Pt5AgSi (space group P4/mmm)
functional: r²SCAN
root mean square Fermi speed: 0.56 ×10⁶ m/s
coupling weighted logarithmic mean phonon energy: 11 meV
coupling weighted root mean square phonon energy: 14 meV
lambda times mean square phonon energy: 84 meV²
phonon energy below which half of lambda lies: 10 meV
highest phonon energy: 47 meV

NiAs-type NiPo
functional: r²SCAN
root mean square Fermi speed: 0.69 ×10⁶ m/s
coupling weighted logarithmic mean phonon energy: 11 meV
coupling weighted root mean square phonon energy: 13 meV
lambda times mean square phonon energy: 72 meV²
phonon energy below which half of lambda lies: 12 meV
highest phonon energy: 22 meV

melonite (NiTe2)
functional: PBEsol+SOC
root mean square Fermi speed: 0.65 ×10⁶ m/s
coupling weighted logarithmic mean phonon energy: 12 meV
coupling weighted root mean square phonon energy: 14 meV
lambda times mean square phonon energy: 80 meV²
phonon energy below which half of lambda lies: 12 meV
highest phonon energy: 28 meV

Na-Au-In compound Na3AuIn2 (space group No. 227)
functional: r²SCAN
root mean square Fermi speed: 0.39 ×10⁶ m/s
coupling weighted logarithmic mean phonon energy: 8.7 meV
coupling weighted root mean square phonon energy: 11 meV
lambda times mean square phonon energy: 64 meV²
phonon energy below which half of lambda lies: 9.2 meV
highest phonon energy: 22 meV

samarium nickel germanide SmNiGe3 (space group No. 65)
functional: r²SCAN
root mean square Fermi speed: 0.68 ×10⁶ m/s
coupling weighted logarithmic mean phonon energy: 13 meV
coupling weighted root mean square phonon energy: 15 meV
lambda times mean square phonon energy: 100 meV²
phonon energy below which half of lambda lies: 12 meV
highest phonon energy: 37 meV

YRh2B2C (space group No. 139)
functional: r²SCAN
root mean square Fermi speed: 0.55 ×10⁶ m/s
coupling weighted logarithmic mean phonon energy: 23 meV
coupling weighted root mean square phonon energy: 41 meV
lambda times mean square phonon energy: 650 meV²
phonon energy below which half of lambda lies: 22 meV
highest phonon energy: 160 meV

Er-Zn compound ErZn2 (space group No. 74)
functional: r²SCAN
root mean square Fermi speed: 0.55 ×10⁶ m/s
coupling weighted logarithmic mean phonon energy: 11 meV
coupling weighted root mean square phonon energy: 13 meV
lambda times mean square phonon energy: 76 meV²
phonon energy below which half of lambda lies: 12 meV
highest phonon energy: 26 meV

Ca-Pb compound CaPb3 (space group No. 221)
functional: PBEsol+SOC
root mean square Fermi speed: 0.70 ×10⁶ m/s
coupling weighted logarithmic mean phonon energy: 6.9 meV
coupling weighted root mean square phonon energy: 8.4 meV
lambda times mean square phonon energy: 29 meV²
phonon energy below which half of lambda lies: 6.7 meV
highest phonon energy: 19 meV